Ga4SeS3 (space group C2/m), In substituting for Ga (site 4 of 4), 1 in 24; r2SCAN+D3(BJ); a: 15.87 angstrom; cell parameter along the b axis: 3.644 angstrom; unit-cell edge length c: 12.61 angstrom; mean dopant–neighbour distance over the 4 closest atoms: 2.523 angstrom; ΔV/V (per-atom volumes): 0.870 %
hexagonal ScIr6Si4 (space group P-6m2, no. 187); DFT-r2SCAN; a: 6.989 angstrom; unit-cell edge length c: 3.759 angstrom
rhombohedral AgInSe2 (space group R-3m, no. 166), Zn substituting for Ag, 1/7 substitution; DFT-PBEsol; a: 3.942 angstrom; unit-cell edge length c: 19.25 angstrom; mean dopant–neighbour distance over the 6 closest atoms: 2.706 angstrom; ΔV/V (per-atom volumes): -0.369 %
orthorhombic Sr3Hg2Sn2 (space group Immm, no. 71); DFT-PBEsol; a: 4.300 angstrom; cell parameter along the b axis: 4.848 angstrom; unit-cell edge length c: 21.00 angstrom; crystallographic density D_x: 6.839 g cm⁻³; mean nearest-neighbour distance: 3.084 angstrom; Sn–neighbour distance averaged over the 2 closest atoms: 2.920 angstrom